Crystal & Space group & Case & Method & Typical d$_{NN}$(Zn–Zn) [Å] & Typical separation of Zn from its nearest Rh neighbour [Å] & Typical d$_{NN}$(Rh–Rh) [Å] \\
\hline
cubic rhodium (Rh) & Fm$\bar{3}$m & randomly distributed substitutional Zn on Rh sites, concentration of 5.8 per 100 host sites & PBEsol & 3.41 & 2.66 & 2.65 \\